(001)-oriented monoclinic HfO₂ on amorphous SiO₂, O atom (bonded to 2 Si at 1.62 to 1.65 Å with an angle of 109°; 5.3 Å from the defect's centre; 2.0 Å into the amorphous SiO2 from the interface) at an O vacancy (charge 0; 6.2 Å into the amorphous SiO2 from the interface) in a stack
functional: HSE06 ΔSCF
remark: atoms' shifts narrowly missed their lab check; one small model of the interface; includes this model's interface dipole
core-level O 1s binding-energy shift (relative to the mean line inside the monoclinic HfO2 without the defect): 1.58 eV